Calculations on AgNi4O5 (space group C2/m) (transition: Néel) with r²SCAN+U linear response (remark: above the gap, and may be far too high) yield a magnon bandwidth by linear response of 399 meV. Calculations on cubic CoO (cobalt monoxide) (space group Fm3̄m, no. 225) with r²SCAN linear response yield a magnon bandwidth by linear response of 92 meV and a mean-field Néel temperature by linear response of 422 K.